According to LAK on r²SCAN geometries, an O atom (bonded to 1 In, 1 Ga and 1 Zn; 3.86 Å from the defect) at interstitial H (charge -1; as a hydroxyl; nearest metals In at 2.3 Å, Ga at 2.5 Å, In at 2.5 Å, Ga at 2.8 Å and Zn at 3.0 Å) in amorphous InGaZnO4 generated with a cooling rate of 3 K/ps (remark: such values missed their lab check; a learned potential made the glass; metals trap two of the electrons, and in HSE06 such forms are almost never as stable as charge +1) has a nuclear quadrupole coupling constant C_Q of ¹⁷O of 3.84 MHz.